DFT results

| Crystal | Case | Method | Remark | ⁶⁷Zn NQCC (C_Q) [MHz] |
|---|---|---|---|---|
| low-density amorphous InGaZnO4 (5.53 g/cm³) | Zn atom (bonded to 4 O; to 6 O without the defect; 3.52 Å from the defect) at an O vacancy holding one H (charge -1; as H on metal; the missing O was bonded to 2 In and 1 Ga; nearest metals Ga at 2.0 Å, In at 2.6 Å, In at 2.9 Å, Ga at 2.9 Å and Zn at 3.3 Å) | HSE06 on r2SCAN geometries | such values missed their lab check; a learned potential made the glass; metals trap two of the electrons, and in HSE06 such forms are almost never as stable as charge +1 | 29.0 |